Crystal	Space group	System	Functional	Remark	Result
TaN	P6̄m2	Li dissolved, rich limits from the elemental reference phases or the onset of spontaneous vacancy formation, neglecting secondary compound phases	PBEsol on r2SCAN geometries	the same calculation in r2SCAN missed its lab check; a structure wasn't relaxed in its final electronic state; this route is in doubt	equilibrium activation energy of diffusion by Ta vacancies, from its most stable site (Ta-rich) 5.90 eV; equilibrium activation energy of diffusion by Ta vacancies, from its most stable site (N-rich) 3.23 eV
Ta₂C	P3̄m1	Re dissolved, rich limits from the elemental reference phases or the onset of spontaneous vacancy formation, neglecting secondary compound phases	PBEsol on r2SCAN geometries	the same calculation in r2SCAN missed its lab check; this route is in doubt	equilibrium activation energy of diffusion by Ta vacancies, from its most stable site (Ta-rich) 9.57 eV; equilibrium activation energy of diffusion by Ta vacancies, from its most stable site (C-rich) 8.57 eV